First-principles data

D022 NbAl3, zinc at the aluminum position (ZnAl) (site 2 of 2), 1-in-27 replacement by PET-MAD-S 1.6 (machine-learned potential) -> substitution energy 0.42 eV
trigonal WN (P3m1), oxygen at the nitrogen position (ON), +1.2% biaxial strain in the (0001) plane, 1/18 doping by LAK (remark: doubtful: it includes the strain energy of another functional's geometry) -> substitution energy -0.87 eV